At the transition-state theory on rev-vdW-DF2//r2SCAN+rVV10 level, the reaction MoCl5 → MoCl4* + Cl* at a full inhibitor layer of octylphosphonic acid (bound by OctPO3H2 → PC8H18O3* + ½ H2; 5.0 per nm²) on bare TiN(100) slab (cell footprint 1.78 nm², gas pressure set to 10 Pa) (remark: not checked against measurements; a product has no bond to the surface, and might desorb; an unconfirmed saddle; with estimated vibrations) shows a decadic logarithm of the reverse reaction rate constant, k in s⁻¹, at 400 °C of -0.7.
At the transition-state theory on r2SCAN+rVV10 level, the reaction Hf(NEtMe)4 → HfC12H32N4(H)* (in which the surface's O-H bond parts, with what it took from the surface in brackets; Hf(NEtMe)4 = tetrakis(ethylmethylamido)hafnium) at a full inhibitor layer of butanethiol (bound by BuSH + OH* → C4H9S* + H2O; 3.3 per nm²) on amorphous HfO2 with 6.7 OH/nm² (cell footprint 1.19 nm², gas pressure set to 10 Pa) (remark: not checked against measurements; from a constrained structure, not a true saddle; one patch of a glass that a learned potential made; the top may be a constrained point on the way into the layer; with estimated vibrations) shows a decadic logarithm of the reverse reaction rate constant, k in s⁻¹, at 250 °C of 0.8.
At the transition-state theory on optB88-vdW//r2SCAN+rVV10 level, the reaction [C5H7O2]* + WF6 → F* + [C5H7O2]WF5* at a full inhibitor layer of acetylacetone (enol) (bound by Hacac → C5H7O2* + ½ H2; 2.7 per nm²) on W(110) (clean surface) (cell footprint 1.48 nm², gas pressure set to 10 Pa) (remark: not checked against measurements; with estimated vibrations) shows a decadic logarithm of the reverse reaction rate constant, k in s⁻¹, at 400 °C of 4.9.
At the transition-state theory on rev-vdW-DF2//r2SCAN+rVV10 level, the reaction [C4H9O3Si]H* + RuO4 → [C4H9O3Si]RuO3(OH)* at a full inhibitor layer of butyltrihydroxysilane (bound by Si(nBu)(OH)3 → SiC4H11O3* + ½ H2; 5.1 per nm²), less one molecule per cell, on bare Ru(0001) (1.57 nm² cell, gas at 10 Pa) (remark: not checked against measurements; from a constrained structure, not a true saddle; other bonds change too; the reference layer relaxed to a lower form; the top may be a constrained point on the way into the layer; with estimated vibrations) shows a decadic logarithm of the reverse reaction rate constant, k in s⁻¹, at 250 °C of -5.4.